Crystal, Space group, Functional, Re(ε) at 633 nm, Absorptive part ε_2 of the complex permittivity for 633 nm light
AuSc4AsSe2, P2/m, r2SCAN meta-GGA, 3.3, 11
SnAl3Ca2, R-3m, r2SCAN meta-GGA, -7.9, 18
AlInAu2Sr, I-4m2, r2SCAN meta-GGA, -10, 19
CuPd6Mg5, Immm, r2SCAN meta-GGA, -10, 12